DFT results

PBE gives Mo<sub>4</sub>ZrN<sub>5</sub> (Immm) a DOS within ~0.2 eV of E<sub>F</sub> of 0.536 states/eV per atom.
r2SCAN predicts that Ga<sub>2</sub>NAs (P3m1) has a DOS within ~0.2 eV of E<sub>F</sub> of 0.121 states/eV per atom.
WC gives Ag<sub>2</sub>Cu<sub>3</sub>InSn<sub>2</sub> (Pm) a DOS within ~0.2 eV of E<sub>F</sub> of 0.343 states/eV per atom.
GFN1-xTB (tight binding) gives GeSi4C4Sn (Imm2) a DOS within ~0.2 eV of E<sub>F</sub> of 0.179 states/eV per atom.
PBEsol gives CsCl-type LuHg (Pm-3m) a DOS within ~0.2 eV of E<sub>F</sub> of 0.717 states/eV per atom, an average Fermi velocity of 4.981 10⁵ m/s, a free-carrier plasma energy averaged over all directions of 5.146 eV and a mean ρ<sub>0</sub> × λ over crystal directions of 11.91 10⁻¹⁶ Ω m².
MS2 gives V<sub>3</sub>BiSb (R-3m) (+1% biaxial strain in the (0001) plane, other dimensions held) a DOS within ~0.2 eV of E<sub>F</sub> of 0.975 states/eV per atom.
PBE gives MoPAs (Cm) (+0.8% uniaxial strain along [100]) a DOS within ~0.2 eV of E<sub>F</sub> of 0.322 states/eV per atom, a strain energy of 0.920 meV atom⁻¹ and a longitudinal stress in uniaxial tension (+) or compression (−) of 2.230 GPa.
LAK predicts that AgCuCoSn (Pmm2) (+4.5% shear strain between [010] and [100]) has a DOS within ~0.2 eV of E<sub>F</sub> of 0.346 states/eV per atom.
PBE predicts that MgRuP<sub>2</sub> (R3m) has a DOS within ~0.2 eV of E<sub>F</sub> of 0.873 states/eV per atom and an average Fermi velocity of 3.356 10⁵ m/s.
PBE predicts that Cu<sub>3</sub>Fe (Fm-3m) has a DOS within ~0.2 eV of E<sub>F</sub> of 0.575 states/eV per atom, an average Fermi velocity of 4.365 10⁵ m/s, a spin polarization near E<sub>F</sub> of -46.14 % and a maximum local spin moment of 2.774 μ_B.
RPBE gives PdCoSi<sub>2</sub> (Pmc2<sub>1</sub>) a DOS within ~0.2 eV of E<sub>F</sub> of 0.295 states/eV per atom.
LDA gives TaAg3 (Pm-3m) a DOS within ~0.2 eV of E<sub>F</sub> of 1.769 states/eV per atom and an average Fermi velocity of 2.198 10⁵ m/s.
PBEsol gives InGa<sub>4</sub>AsSb<sub>4</sub> (R3m) (+2% biaxial strain in the (0001) plane) a DOS within ~0.2 eV of E<sub>F</sub> of 0.056 states/eV per atom, a strain energy of 7.087 meV atom⁻¹ and a mean in-plane normal stress in the tension-positive convention of 1.995 GPa.
PBE predicts that NiFe (P4/nmm) (-1% biaxial strain in the (110) plane) has a DOS within ~0.2 eV of E<sub>F</sub> of 0.885 states/eV per atom, an average Fermi velocity of 3.073 10⁵ m/s, a maximum local spin moment of 2.630 μ_B, a strain energy of 1.113 meV atom⁻¹ and a mean in-plane normal stress in the tension-positive convention of -1.593 GPa. As measured, unstrained Fe0.5Ni0.5 (alloy, Fm-3m) has an ordered moment of 2.54 μB (single crystal, for Fe, 300 K, disordered, neutron scattering).
PBE gives HfZrSi<sub>3</sub> (Cc) a DOS within ~0.2 eV of E<sub>F</sub> of 0.475 states/eV per atom.
PBEsol predicts that ordered Zr<sub>0.5</sub>Ti<sub>0.5</sub>Se<sub>2</sub> (P-4m2) (at 0.5 GPa) (remark: doubtful) has a DOS within ~0.2 eV of E<sub>F</sub> of 0.134 states/eV per atom.